{"formula": "4H-silicon carbide", "case": "Vac_C-Vac_Si pair, hexagonal Si site plus cubic (k) C site, M(q = +1) = 1 μ_B, M(q = 0) = 2 μ_B", "xc": "DD-r2SCAN", "remark": "the spin is unsure; may be a broken-symmetry spin state", "mass-weighted displacement ΔQ between the charge states (+1/0) [amu^½ Å]": 0.72, "largest displacement of an atom between the charge states (+1/0) [Å]": 0.07}
{"formula": "gaseous HfH3(SH)", "case": "name: trihydrido(sulfanyl)hafnium", "xc": "ωB97M-V//ωB97X-D3(BJ)", "S 3p share of the orbital emptied by vertical ionization [%]": 81, "H 1s share of the orbital emptied by vertical ionization [%]": 11, "Hf 5d share of the orbital emptied by vertical ionization [%]": 6, "root-mean-square radius of the orbital emptied by vertical ionization [Å]": 1.6}
{"formula": "clean Si(001)-(2×1) under +3.0% biaxial strain", "case": "reaction N (adatom) + Si (top layer) → N (top layer) + Si (adatom) (an adatom's exchange into the top layer), 2.51 nm² simulation cell", "xc": "RPBE//r2SCAN+rVV10", "remark": "not checked against measurements; a bare dimer is flat rather than buckled in some state; on this stretched face a flat dimer may be lower", "reaction energy [eV]": 0.67}
{"formula": "gaseous AsEt3", "case": "name: triethylarsine", "xc": "binary-encounter-Bethe (BEB) theory on Hartree-Fock orbitals with an ωB97M-V threshold", "remark": "not checked against measurements", "electron-impact ionization rate coefficient (Maxwellian electrons, kT = 2 eV) [m³/s]": 7.1e-16, "electron-impact ionization rate coefficient (Maxwellian electrons, kT = 3 eV) [m³/s]": 4.8e-15, "electron-impact ionization rate coefficient (Maxwellian electrons, kT = 5 eV) [m³/s]": 2.9e-14, "electron-impact ionization rate coefficient (Maxwellian electrons, kT = 10 eV) [m³/s]": 1.5e-13}
{"formula": "pristine (001) facet of C54-type TiSi2", "case": "surface Si atom (bonded to 2 Si and 3 Ti, and to O of the adsorbate; 0.1 Å above the adsorbate-free surface's top heavy atom) beside adsorbed atomic O, areal coverage of 0.64 per square nanometer", "xc": "r2SCAN ΔSCF on r2SCAN+rVV10 geometries", "remark": "its lab check passed, but had no case like this; the thin slab distorts; the surface is metastable, as it has a lower form", "core-level Si 2p3/2 binding energy (from the Fermi level, calibrated to one measured line) [eV]": 99.76, "core-level Si 2p3/2 binding-energy shift (relative to the substrate's own line) [eV]": 0.79, "initial-state part of the Si 2p3/2 shift (relative to the substrate's own line) [eV]": 0.69, "final-state (screening) part of the Si 2p3/2 shift (relative to the substrate's own line) [eV]": 0.10}
{"formula": "reactant complex of the gas-phase abstraction Ru(cymene)(chd) + OH → Ru(cyclo[C(C(CH3)2)CHCHC(CH3)CHCH])(chd) + H2O", "case": "doublet; chd: 1,3-cyclohexadiene, cymene: p-cymene", "xc": "ωB97X-D3(BJ)", "C-H distance (bond that the reaction breaks) [Å]": 1.10, "C-H Mayer bond order (bond that the reaction breaks)": 0.92, "O-H distance (bond that the reaction forms) [Å]": 2.53, "O-H Mayer bond order (bond that the reaction forms)": 0.00}
{"formula": "monoclinic hafnium oxide", "sg": "P21/c", "case": "H_i center, charge 0, spin 1/2, about C1 symmetry, nucleus: O with 1 H at 1.80 Å and 3 Hf at 2.07 to 2.15 Å, 1.8 Å from the atom with the most spin", "xc": "PBEsol on HSE06 geometries", "remark": "this charge is never the stable one", "isotropic ¹⁷O hyperfine coupling a [MHz]": -61.8, "axial ¹⁷O hyperfine coupling b (A∥ = a + 2b) [MHz]": -21.7, "quadrupole coupling eQVzz/h of ¹⁷O [MHz]": 1.18, "net spin on the atom (in its Voronoi cell) [electrons]": 0.136}
{"formula": "niobium-doped 2H-WS2 (P63/mmc) at a doping concentration of 2.3×10²¹ cm⁻³ (12.5% of W sites)", "case": "non-SOC calculation, bulk layered phase, ordered array of charge-neutral dopants, undoped lattice constants from r2SCAN+rVV10", "xc": "r2SCAN on r2SCAN+rVV10 geometries", "remark": "not checked against measurements", "shift of the valence band edge on doping (aligned at the host's cores) [eV]": 0.222, "spectral weight kept by the valence band edge [%]": 94, "share of the valence band edge on Nb [%]": 11, "shift of the conduction band edge on doping (aligned at the host's cores) [eV]": 0.103, "spectral weight kept by the conduction band edge [%]": 93, "share of the conduction band edge on Nb [%]": 2.5}
{"formula": "CH2NC adsorbate on the Al/Rh-terminated RhAl(110) facet", "xc": "RPBE//rev-vdW-DF2", "remark": "the same calculation in rev-vdW-DF2 missed its lab check", "formation energy (against CH4(g), NH3(g) and H2(g)) [eV]": 4.48}
{"formula": "rutile TiO2 codoped with 1 W_Ti and 2 N_O per 8 f.u.", "case": "most stable configuration found, fully relaxed cell, monoclinic Cm, parent rutile axes with a ≤ b, monodomain, constant strain, T = 0 K", "xc": "DFT (LDA)", "remark": "the same calculation in r2SCAN+rVV10 missed its lab check; the cell is polar, so this may be a frozen ferroelectric's response; undoped rutile TiO2 comes out much too soft", "lowest principal static permittivity": 154, "middle principal static permittivity": 204, "highest principal static permittivity": 294}
{"formula": "AlHBr* → AlBr* + H* on the Al-terminated Al3Ti(110) surface", "xc": "harmonic transition-state theory on rev-vdW-DF2", "remark": "this method missed its lab check on barriers", "log10 of the forward rate constant in s⁻¹ (200 °C)": 10.0, "log10 of the forward rate constant in s⁻¹ (300 °C)": 10.6, "log10 of the forward rate constant in s⁻¹ (400 °C)": 11.0, "log10 of the backward rate constant in s⁻¹ (300 °C, per site at unit coverages)": 10.8}
{"formula": "As on an interfacial Si site (coincidence interface, Si-terminated CoSi2(111) / Ru(0001))", "case": "1 solute per 0.86 nm², 7:13 surface unit cell match, twist angle 5.2°, Ru strain 2% and 2%", "xc": "DFT-r2SCAN", "remark": "this method missed its lab check; an idealized interface, with no sites tried inside the Ru; the conductor would break within itself first", "Rice-Wang change in the work of separation per solute atom (negative if embrittling) (solute on the Ru fracture surface) [eV]": -1.25, "change in the work of separation per area (solute on the Ru fracture surface) [J/m²]": -0.23}